Computed values

formula, case, theory, "calculated gap between the highest occupied and lowest unoccupied levels of the thin slab before reaction, including surface states [eV]", "calculated thin-slab bandgap (transition state, surface states included) [eV]", calculated bandgap of the thin slab with surface states in the adsorbed-product configuration [eV]
hydroxylated α-quartz SiO2(0001) (9.7 geminal silanols/nm²), "etch step (*O)2SiF2 + MeOH(g) → (*O)SiF2(OCH3) + *OH (MeOH breaking the Si-O back bond), in-plane cell area of 1.44 nm²", r2SCAN+rVV10, 6.22, 6.29, 6.29